Calculated properties

HSE06@PBE gives lead(II) zirconate (Amm2, #38) (+1% biaxial strain parallel to (001)) a calculated band gap of 3.7 eV.
PET-OMat-S (machine-learned potential) gives rock-salt titanium(III) nitride (Fm-3m, #225) a shear modulus (Hill average) of 153.2 GPa, a Young's modulus (Hill average) of 388.3 GPa, an elastic constant C11 of 531.4 GPa, an elastic constant C12 of 151.8 GPa, an elastic constant C44 of 132.9 GPa and a Poisson's ratio (Hill average) of 0.268. When TiN (Fm-3m) is measured, the shear modulus is 173 GPa (Brillouin scattering), the Young's modulus is 350 GPa, the C11 is 625 GPa (cubic), the C12 is 165 GPa (cubic), the C44 is 163 GPa (cubic) and the Poisson's ratio is 0.25.